Q: What does r²SCAN with independent particles and HSE06's gap, where absorption reaches 1 per μm give for chalcopyrite AgFeSe₂ (structure from r2SCAN relaxation) (remark: by direct transitions alone, 0.14 eV above the indirect gap)?
A: The calculated optical gap is 1.82 eV.
In the lab, it shows a band gap of 0.23 eV (chalcopyrite).